Computed values

DFT-LDA run on GaCrP (#189) finished: DOS within ~0.2 eV of EF = 0.830 states/eV per atom, maximum local spin moment = 0.000 μB
DFT (PBE) run on Ir2Cu (#140), +2% biaxial strain in the (001) plane, other dimensions held finished: DOS within ~0.2 eV of EF = 1.326 states/eV per atom
DFT (PBEsol) run on Sn3Bi2 (#224), on the lattice of Cd3Bi2 (remark: doubtful: the k-mesh, or the interpolation on it, may be too coarse) finished: DOS within ~0.2 eV of EF = 0.318 states/eV per atom
revTPSS run on Sr2HfNbO6 (P4/mmm), +2.25% uniaxial strain along [001] finished: DOS within ~0.2 eV of EF = 0.275 states/eV per atom
WC run on Fe4CoNi3 (#139), +3% uniaxial strain along [001] finished: DOS within ~0.2 eV of EF = 0.847 states/eV per atom, spin polarization near the Fermi level = -41.08 %, maximum local spin moment = 2.536 μB
DFT-LDA run on Ag7Cd (Cmmm), -2% biaxial strain in the (010) plane finished: DOS within ~0.2 eV of EF = 0.266 states/eV per atom, ⟨σ∥⟩ (tension positive) = -2.714 GPa
DFT (PBEsol) run on NbSnS4, sheet finished: DOS within ~0.2 eV of EF = 0.492 states/eV per atom
r2SCAN meta-GGA run on Li2InPb (#225), +3% biaxial strain in the (001) plane (remark: doubtful: the k-mesh, or the interpolation on it, may be too coarse) finished: DOS within ~0.2 eV of EF = 0.331 states/eV per atom, average Fermi velocity = 11.00 10⁵ m/s
SCAN run on PdNi (#187), +1.5% biaxial strain in the (10-10) plane finished: DOS within ~0.2 eV of EF = 1.976 states/eV per atom, average Fermi velocity = 2.050 10⁵ m/s, spin polarization near the Fermi level = -86.15 %, maximum local spin moment = 0.953 μB
DFT (PBEsol) run on YAgGe (#189), -1% uniaxial strain along [11-20] (remark: doubtful: the k-mesh, or the interpolation on it, may be too coarse) finished: DOS within ~0.2 eV of EF = 0.144 states/eV per atom
r2SCAN meta-GGA run on rock-salt HfN (Fm-3m) finished: DOS within ~0.2 eV of EF = 0.291 states/eV per atom, average Fermi velocity = 11.26 10⁵ m/s
DFT (PBEsol) run on TaZrCN (P3m1), +2.4% uniaxial strain along [1-100] finished: DOS within ~0.2 eV of EF = 0.721 states/eV per atom, average Fermi velocity = 2.971 10⁵ m/s, total energy per atom referenced to zero strain = 8.097 meV atom⁻¹, axial stress under uniaxial loading (tensile positive) = 9.702 GPa